Simulation summary

formula  space group  system  functional  result
TaNi13Pd2Al4  C2/m  -  r2SCAN  volume 11.7 Å³ per atom
Hf2TiGeO8 (001) surface  I-4  against: Si  r²SCAN+rVV10  semilocal ionisation energy 8.02 eV; semilocal electron affinity 4.30 eV
YV3O9  C2/c  -  r2SCAN  volume 18.3 Å³ per atom
LaNbO4  Cmc21  -  r2SCAN  electronic permittivity 5.01; lowest optical vibration at Γ 13 cm⁻¹; highest vibration at Γ, with the longitudinal shift 838 cm⁻¹; mean frequency of the polar vibrations 47 cm⁻¹
2H-NbSe2  P63/mmc  spin-restricted  r2SCAN  energy of formation -0.99 eV per atom
La3VO7  P63  -  r2SCAN  net moment 0.00 μB per atom
SrSi(BO3)2  R-3  -  r²SCAN+rVV10  shear modulus 72 GPa; Young's modulus 186 GPa
CH3NH3TlGe2Cl6  P1  -  derived from a search for surface states (r²SCAN+rVV10)  share of the crystal's semilocal gap that the face keeps 99 %
CuScS2  C2/m  neutral V_S defect, μ_S at the S-rich limit  r2SCAN  defect formation energy 3.76 eV
Be12BC7  R-3  -  HSE06  calculated band gap 2.38 eV
Ga16Al15Si2As31  Cm  -  r²SCANh  calculated band gap with spin-orbit coupling 1.64 eV; density 4.47 g/cm³; energy above competing phases 19 meV/atom
Ca3IrN  Pnma  -  r2SCAN  net moment 0.00 μB per atom